First-principles data

compound	symmetry	case	functional	remark	result
c-silicon	-	Au_{Si}-C_{i}, μ_tot(q = -1) = 0 μB, μ_tot(q = -2) = 1 μB	HISS	the same atoms are lower as another defect; the spin is unsure; may be a broken-symmetry spin state	ΔQ (-1/-2) 1.38 amu^½ Å; largest single-atom relaxation between charge states -1 and -2 0.08 Å
α-aluminum oxide	-	Ge_{Al}, μ_tot(q = -2) = 1 μB, μ_tot(q = -3) = 0 μB	HISS	one charge is never the lowest (negative U)	ΔQ (-2/-3) 3.64 amu^½ Å; largest single-atom relaxation between charge states -2 and -3 0.62 Å
wurtzite gallium nitride	P63mc	S_{N}-V_{Ga}, spin-polarized, total moment 3 μB at charge state +1 and 2 μB at charge state 0, not the lowest-energy structure but a metastable one at charge state 0	HSE06	the spin is unsure	ΔQ (+1/0) 1.74 amu^½ Å; largest single-atom relaxation between charge states +1 and 0 0.11 Å
ordered Hf0.5Zr0.5O2	Pc	N_{O}, 2Hf+1Zr-coordinated O site (mean 2.11 Å), net spin polarization 1 μB in the 0 charge state and 0 μB in the -1 charge state, -1 state taken in its metastable configuration	DD-r2SCAN	one charge is never the lowest (negative U)	ΔQ (0/-1) 2.84 amu^½ Å; largest single-atom relaxation between charge states 0 and -1 0.13 Å
zincblende gallium arsenide	F-43m	As_{i}, spin-polarized, total moment 0 μB at charge state +1 and 1 μB at charge state 0, not the lowest-energy structure but a metastable one at charge state 0	HSE06	-	ΔQ (+1/0) 13.49 amu^½ Å; largest single-atom relaxation between charge states +1 and 0 0.76 Å